DFT results

r2SCAN run on C49 HfGe2, +1% uniaxial strain along [001] finished: lowest q = 0 optical phonon frequency ν_opt (minus sign if imaginary) = 70.99 cm⁻¹
TASK run on rhombohedral HfSn3S5Se3 (R3m) finished: electron effective mass m* = 0.43 m_0
r2SCAN-L run on monoclinic FeCr2S4 (C2/m) finished: DOS within ~0.2 eV of EF = 0.730 states/eV per atom
PET-OMat-S (machine-learned potential) run on rhombohedral Cd4ZnSe2Te3 (R3m) finished: lowest q = 0 optical phonon frequency ν_opt (minus sign if imaginary) = 22.47 cm⁻¹
LDA (VWN) run on gamma′-TiCo3, -1.5% biaxial strain in the (001) plane finished: DOS within ~0.2 eV of EF = 1.493 states/eV per atom, average vF = 2.258 10⁵ m/s, max. atomic spin moment ms = 0.000 Bohr magnetons
PET-MAD-S 1.6+D3(BJ) (machine-learned potential) run on InAlGa2TeSe3 (Cm), +1.6% biaxial strain in the (100) plane, other dimensions held (remark: without LO-TO splitting) finished: highest optical phonon frequency at Γ = 371 cm⁻¹
M06-SX run on trigonal Ga5AlP4As2 (P3m1), +2% uniaxial strain along [11-20] finished: theoretical Eg (direct) = 1.616 eV
HSE06+BSE run on orthorhombic BaSr2CaO4 (Cmmm), -2.4% biaxial strain in the (001) plane, other dimensions held finished: RI at 589 nm (incl. excitons) = 2.103